| crystal | symmetry | system | functional | phonon-limited basal-plane resistivity at 300 K [μΩ-cm] | phonon-limited resistivity along the c axis at 300 K [μΩ-cm] | electron-phonon coupling constant λ | electronic MFP λ_e (T = 300 K) [nm] |
|---|---|---|---|---|---|---|---|
| TiHfCu2Ge4 | P4mm | on the lattice of TiTaCu2Ge4 | PBEsol | 20.28 | 33.15 | 0.369 | 7.069 |
| Hf2Ta2CN3 | P3m1 | on the lattice of Hf2Zr2CN3 | PBEsol | 182.2 | 25.32 | 0.844 | 2.494 |